When Fe₃Si in Pm3̄n is calculated with r²SCAN, the minimum Fe–Fe interatomic distance is 2.26 Å and the Fe–Si nearest-neighbor distance is 2.53 Å. We ran r²SCAN on Cu₃MnSc₂ in P6₃/mmc and found that its minimum Cu–Cu interatomic distance is 2.50 Å, its Mn–Cu nearest-neighbor distance is 2.54 Å and its Sc–Cu nearest-neighbor distance is 2.92 Å. We ran r2SCAN+rVV10 on KIn5Se8 in C2/m and found that its In–Se nearest-neighbor distance is 2.54 Å and its K–Se nearest-neighbor distance is 3.33 Å. We ran r2SCAN+U+rVV10 on Na6VBr8 in Fm-3m and found that its V–Br nearest-neighbor distance is 2.69 Å and its Na–Br nearest-neighbor distance is 2.92 Å. We ran r²SCAN on LiPt3B in P-62m and found that its Pt–B nearest-neighbor distance is 2.14 Å and its minimum Li–Li interatomic distance is 2.78 Å. We ran r²SCAN on Cu₂InY₂ in P4/mbm and found that its minimum Cu–Cu interatomic distance is 2.53 Å, its Y–Cu nearest-neighbor distance is 2.89 Å and its Cu–In nearest-neighbor distance is 2.99 Å. When Bi₁₂Ir₄Sr in Im3̄ is calculated with r2SCAN+rVV10, the Ir–Bi nearest-neighbor distance is 2.74 Å and the Sr–Bi nearest-neighbor distance is 3.63 Å. When Ag₆LaSr₅ in Immm is calculated with r²SCAN, the La–Ag nearest-neighbor distance is 3.24 Å and the Sr–Ag nearest-neighbor distance is 3.32 Å.